Crystal & Space group & System & Functional & Volume [Å³/atom] \\
\hline
Na2Pd3Ni3Ge4 & P6/mmm & -1% uniaxial strain along [0001] & DFT (PBE) & 16.8 \\
O6 Si2 Zr1 & Immm, No. 71 & - & DFT (r2SCAN) & 10.6 \\